Computed values

## ordered Ga0.5In0.5Sb (Cm)
PBE results
mean distance between the indium site and the 6 closest atoms: 3.112 Å

## InGaTe2 (C2/m)
r2SCAN results
mean distance between the indium site and the 6 closest atoms: 3.061 Å